DFT results

tetragonal La2CoO4 (space group I4/mmm) by r²SCAN+U -> elastic stiffness C11 275 GPa, elastic stiffness C12 71.1 GPa, elastic stiffness C13 102 GPa, elastic stiffness C33 282 GPa, elastic stiffness C44 60.7 GPa, elastic stiffness C66 60.4 GPa
Cl6In2Th (space group P2_1/c, no. 14) by r²SCAN+rVV10 -> modulus of the thorium nuclear quadrupole coupling e²Qq/h 402 MHz, highest Th NQR frequency 115 MHz